compound; system; functional; remark; result
Si(100)-(2×1), with one Cl on each dimer atom; etch step (*Si)2(*SiCl)Si• + CHF3(g) → (*Si)2(*SiCl)SiF + CHF2(g) (the dangling bond taking F from CHF3), 1.18 nm² cell; transition-state theory on RPBE//r2SCAN+rVV10; "r2SCAN+rVV10 missed its lab check on barriers; semilocal DFT tends to lower or remove radicals' barriers"; "log10 of the rate of crossing the barrier in s⁻¹ (from the gas at 1 Torr, per free site, 25 °C) -14.8; log10 of the rate of crossing the barrier in s⁻¹ (from the gas at 1 Torr, per free site, 250 °C) -7.2; log10 of the rate of crossing the barrier in s⁻¹ (from the gas at 1 Torr, per free site, 600 °C) -2.9"
OH-terminated amorphous SiO2 (4.1 OH nm⁻²); "etch step (*O)2SiF2 + FNO(g) → (*O)SiF3 + *ONO (FNO breaking the Si-O back bond; once the site has reacted with 1 HF), Si site, starting coordination 2 F (1.57, 1.58 Å) + 2 O (1.60, 1.61 Å), rupture of the 1.61 Å bond, lateral cell area 1.45 nm²"; transition-state theory on HSE06-D3(BJ)//r2SCAN+rVV10 with a CCSD(T) cluster correction; "r2SCAN+rVV10 missed its lab check on barriers; a lower path may exist; one patch of a glass that a learned potential made; one site of one small amorphous model; the surface is metastable, as it has a lower form"; "log10 of the rate of crossing the barrier in s⁻¹ (from the gas at 1 Torr, per free site, 25 °C) -1.0; log10 of the rate of crossing the barrier in s⁻¹ (from the gas at 1 Torr, per free site, 250 °C) 0.0; log10 of the rate of crossing the barrier in s⁻¹ (from the gas at 1 Torr, per free site, 600 °C) 0.7; log10 of the rate constant of crossing the barrier in s⁻¹ (from the adsorbed state, 25 °C) 2.6; log10 of the rate constant of crossing the barrier in s⁻¹ (from the adsorbed state, 250 °C) 6.4; log10 of the rate constant of crossing the barrier in s⁻¹ (from the adsorbed state, 600 °C) 8.4"